Calculated properties

Within DD-PBE0, self-trapped holes (a peroxide at charge +2) in amorphous InGaZnO4 of low density (5.53 g/cm³) (on atoms within a few Å of an O site at the top of the valence band, originally bonded to Zn at 1.92 Å, Zn at 1.93 Å, Zn at 2.03 Å, In at 2.13 Å) (remark: a learned potential made the glass; not checked against measurements, and a related check on crystals missed; one site in one model) is found to have a transition level below conduction band (+2/0) of 2.37 eV and a transition level above valence band (+2/0) of 1.28 eV.
Within HSE06 (relaxed in HSE06), oxygen interstitial (O_i) in a-In-Ga-Zn-O with In:Ga:Zn = 1:1:2 (mean value over the sites) (remark: a learned potential made the glass; not checked against measurements, and a related check on crystals missed; the RPA puts such levels lower in energy) is found to have a transition level below conduction band (0/-2) of 1.06 eV.
oxygen interstitial (O_i) in a-In-Ga-Zn-O with In:Ga:Zn = 2:3:1 (peroxide site, bond lengths at q = 0: O(1)–Ga 1.94 Å, O(1)–In 2.12 Å, O(2)–Ga 2.00 Å, O(2)–In 2.61 Å) was studied in HSE06 (relaxed in HSE06) (remark: a learned potential made the glass; not checked against measurements, and a related check on crystals missed; one site in one model; includes a lasting rearrangement of the glass), where its transition level below conduction band (0/-1) equals 1.28 eV, its transition level below conduction band (-1/-2) equals 1.73 eV, its transition level above valence band (0/-2) equals 1.13 eV, its transition level above valence band (0/-1) equals 1.35 eV and its transition level above valence band (-1/-2) equals 0.91 eV.
Within DD-PBE0, N occupying the oxygen site in amorphous 3:1:1 In-Ga-Zn oxide (on a fourfold-coordinated O site with Zn (2.00, 2.06 Å) and In (2.12, 2.21 Å) neighbors in the defect-free host) (remark: a learned potential made the glass; not checked against measurements, and a related check on crystals missed; one site in one model) is found to have a transition level below conduction band (+1/-1) of 0.90 eV and a transition level above valence band (+1/-1) of 2.00 eV.
Within hybrid DFT (HSE06), the self-trapped-hole peroxide state (q = +2) in a-In-Ga-Zn-O with In:Ga:Zn = 4:1:1 (arithmetic mean over sites at the VB maximum) (remark: a learned potential made the glass; not checked against measurements, and a related check on crystals missed) is found to have a transition level below conduction band (+2/0) of 1.25 eV and a transition level above valence band (+2/0) of 0.96 eV.
N occupying the oxygen site in amorphous 5:1:6 In-Ga-Zn oxide (O site with Zn–O bonds of 1.99 and 2.12 Å and In–O bonds of 2.05 and 2.31 Å before substitution) was studied in hybrid DFT (HSE06) (remark: a learned potential made the glass; not checked against measurements, and a related check on crystals missed; a single hole may be bound too weakly; one site in one model), where its transition level below conduction band (+1/0) equals 1.20 eV, its transition level below conduction band (0/-1) equals -0.04 eV, its transition level above valence band (+1/0) equals 1.02 eV and its transition level above valence band (0/-1) equals 2.26 eV.
Within DD-PBE0, interstitial O in amorphous Ga-Zn-O with an Ga/Zn atomic ratio of 2/1 (site geometry at q = 0: peroxide, O(1)–Ga 1.94, 1.96 Å, O(2)–Ga 1.89 Å, O(2)–Zn 2.33 Å) (remark: a learned potential made the glass; not checked against measurements, and a related check on crystals missed; a single hole may be bound too weakly; one site in one model) is found to have a transition level below conduction band (0/-1) of 2.25 eV, a transition level below conduction band (-1/-2) of 2.28 eV, a transition level above valence band (0/-1) of 1.98 eV and a transition level above valence band (-1/-2) of 1.95 eV.
interstitial O in amorphous In-Zn-O with an In/Zn atomic ratio of 1/2 (at a site where it rests at charge 0 as a peroxide ion, with O bonded to Zn at 1.99 Å, In at 2.13 Å, Zn at 2.45 Å, and O bonded to Zn at 2.08 Å, In at 2.30 Å, In at 2.31 Å) was studied in DFT (r2SCAN) (remark: a learned potential made the glass; not checked against measurements, and a related check on crystals missed; the RPA puts such levels lower in energy; one site in one model; includes a lasting rearrangement of the glass), where its transition level below conduction band (0/-2) equals 0.62 eV.
Within DD-PBE0, interstitial O in amorphous In-Ga-Zn oxide (In:Ga:Zn = 4:2:3) (at a site where it rests at charge 0 as a peroxide ion, with O bonded to Ga at 1.96 Å, Zn at 2.07 Å, and O bonded to Zn at 2.19 Å, In at 2.29 Å, In at 2.37 Å) (remark: a learned potential made the glass; not checked against measurements, and a related check on crystals missed; a single hole may be bound too weakly; one site in one model) is found to have a transition level below conduction band (0/-1) of 0.08 eV, a transition level below conduction band (-1/-2) of 1.52 eV, a transition level above valence band (0/-1) of 3.02 eV and a transition level above valence band (-1/-2) of 1.57 eV.
a complex of substitutional Ge_B and a neighboring H adatom in an isolated h-BN monolayer was studied in rev-vdW-DF2 (remark: the conduction band edge is a weakly bound state; such values missed their lab check), where its transition level below conduction band (+1/0) equals 5.19 eV and its transition level below conduction band (0/-1) equals -0.22 eV.
Within HISS, F occupying the oxygen site in amorphous 1:4:1 In-Ga-Zn oxide (O site, originally CN = 3 with r(O–Ga) = 1.80, 1.81, 2.03 Å) (remark: a learned potential made the glass; not checked against measurements; one site in one model; the ion has left its site, so it's more like an interstitial near a neutral vacancy) is found to have a transition level below conduction band (+1/-1) of -0.19 eV.
self-trapped holes (a peroxide at charge +2) in amorphous In-Ga-Zn oxide (In:Ga:Zn = 10:1:1) (on atoms within a few Å of an O site at the top of the valence band, originally bonded to Zn at 1.91 Å, In at 2.09 Å, In at 2.11 Å) was studied in HISS (remark: a learned potential made the glass; not checked against measurements, and a related check on crystals missed; one site in one model), where its transition level below conduction band (+2/0) equals 1.55 eV and its transition level above valence band (+2/0) equals 1.37 eV.
Within DFT (r2SCAN), F occupying the oxygen site in amorphous 1:2:1 In-Ga-Zn oxide (O site, originally CN = 3 with r(O–Ga) = 1.82, 1.85, 2.09 Å) (remark: a learned potential made the glass; not checked against measurements; one site in one model; the ion has left its site, so it's more like an interstitial near a neutral vacancy) is found to have a transition level below conduction band (+1/-1) of -0.39 eV.
molecular O2 at an interstitial site in a-In-Ga-O (In:Ga atomic ratio 2:1) (at a void-edge site hosting molecular O2 (S = 1) at q = 0, one O coordinated to In at 2.62 Å and the other to no metal) was studied in hybrid DFT (HSE06) (remark: a learned potential made the glass; not checked against measurements, and a related check on crystals missed; one site in one model), where its transition level below conduction band (0/-2) equals 0.77 eV, its transition level below conduction band (0/-1) equals 0.71 eV and its transition level below conduction band (-1/-2) equals 0.83 eV.
Within DD-PBE0, N occupying the oxygen site in amorphous 3:2:1 In-Ga-Zn oxide (on a fourfold-coordinated O site with Ga (1.88, 1.89 Å) and In (2.25, 2.29 Å) neighbors in the defect-free host) (remark: a learned potential made the glass; not checked against measurements, and a related check on crystals missed; one site in one model) is found to have a transition level below conduction band (+1/-1) of 1.21 eV and a transition level above valence band (+1/-1) of 2.04 eV.
Within DFT (r2SCAN), molecular O2 at an interstitial site in a-In-Zn-O (In:Zn atomic ratio 1:1) (mean over sites beside voids) (remark: a learned potential made the glass; not checked against measurements, and a related check on crystals missed; the sites that gave a value needn't be typical) is found to have a transition level below conduction band (0/-1) of 0.24 eV.